Formula; Space group; Case; Functional; Remark; Total magnetic moment per atom [μB/atom]; observed
orthorhombic CoMn2Ru3Sn2; Fmmm, #69; -; r2SCAN; -; 1.03; -
Dy2CN2O2; P-3m1; on the lattice of La2CN2O2; PBEsol+SOC; -; 1.40; -
cubic FeO3Pb; Pm-3m, #221; -; PBEsol; -; 0.69; -
TiVRu2Si4; P4/mmm; on the lattice of TiVNi2Si4; PBEsol+SOC; -; 0.08; -
cubic Ba2O6RuSc; Fm-3m, #225; -; r2SCAN; not the ground state; 0.30; -
hexagonal GeMn3; -; under uniaxial strain of -2.25% in the [0001] direction; r2SCAN; -; 2.57; unstrained GeMn3 (D0_22, I4/mmm): saturation moment per atom 0.23 μB (298 K, composition Mn3.4Ge)
triclinic CrO7P2Zn; P1, #1; -; PBEsol+U; -; 0.36; -
CsCl-type MnPd; -; -2% biaxial strain parallel to (110); PBEsol; not the ground state; 2.18; -
cubic nickel orthosilicate; Fd-3m, #227; +0.8% biaxial strain parallel to (110); HSE06; -; 0.57; -
tetragonal CuNi3; I4/mmm, #139; -; LDA; -; 0.35; -
orthorhombic Au2CoCuSn2; Immm, #71; under uniaxial strain of -0.75% in the [100] direction; AM05; not the ground state; 0.14; -
cubic F6FeNb; Fm-3m, #225; +0.5% biaxial strain parallel to (001); MVS; -; 0.38; -
hexagonal AgCoNb; P6_3/mmc, #194; -; r2SCAN; -; 0.43; -
hexagonal C5TiW4; P-6m2, #187; -; HSE06; -; 0.06; -
orthorhombic Ag2MnSe4Zr; Fmm2, #42; -; r2SCAN; -; 0.00; -
triclinic AgF6Ti; P-1, #2; -; BLYP; -; 0.12; -
CoC2N2S2; C2/m; at 2 GPa; HSEsol; -; 0.43; -
CrAu4; C2/m; +4.5% biaxial strain in the (001) plane, other dimensions held; LDA; -; 0.00; -
tetragonal LuMnNO; P4/mmm, #123; -; r2SCAN; not the ground state; 1.23; -
cubic Ba2IrO6Zn; Fm-3m, #225; -2% biaxial strain parallel to (001); SCAN+rVV10; not the ground state; 0.00; -
orthorhombic Co6Ga3Nb2Ta; Immm, #71; -; HSE06; -; 0.53; -
cubic Al2PtTi; Fm-3m, #225; -; LDA; -; 0.41; -
tetragonal Cu2O4Sc; I4_1/a, #88; -; PBEsol; -; 0.12; -
rhombohedral BiMn2O6Y; R3, #146; -; PBEsol+U; -; 0.80; -
orthorhombic S4Sc2Ti; Cmmm, #65; with the lattice vectors of Sc2HfS4; WC; -; 0.10; -
orthorhombic Bi3Co4Mn3Ru2; Imm2, #44; -; r2SCAN; -; 1.35; -
tetragonal La2MnO2; I4/mmm, #139; -; LDA; not the ground state; 0.80; -
rhombohedral BiFeNaO6Ti; R3, #146; -; HSE12s; doubtful: the run may have ended in a false, metastable or unconverged electronic or spin state; 0.20; -
orthorhombic AsCaMn2N; Cmcm, #63; -; r2SCAN; -; 0.00; -
tetragonal Fe2MoNi; P4/mmm, #123; at 2.5 GPa; r2SCAN; doubtful; 0.54; -
monoclinic Fe5Ir; C2/m, #12; -; PBEsol; -; 2.12; -
monoclinic Au4MnTi; C2/m, #12; -; PBEsol; -; 0.71; -